Simulation summary

## PtIn6Ge2O9 in Fm-3m
DFT (r2SCAN) results
E_f: -1.63 eV per atom

## L21 AlFe2V
DFT-LDA results
E_f: -0.46 eV per atom